Within LAK on r²SCAN geometries, an O vacancy (charge +1; the missing O was bonded to 3 In and 1 Ga; nearest metals Ga at 1.8 Å, In at 2.4 Å, In at 2.4 Å, In at 2.5 Å and Ga at 3.6 Å) in amorphous indium gallium zinc oxide with an atomic ratio of In:Ga:Zn = 2:1:2 (remark: not checked against measurements; a learned potential made the glass; this form is never the stable one in HSE06) is found to have a standard deviation of the complete electron paramagnetic resonance line shape from hyperfine coupling to indium, gallium and hydrogen nuclei of 97.7 mT, a standard deviation σ of the entire In, Ga and H hyperfine pattern in ESR after removing the nucleus with the largest contribution of 12.6 mT and a spin participation number divided by the number of atoms in the cell (N ≈ 160) of 0.037.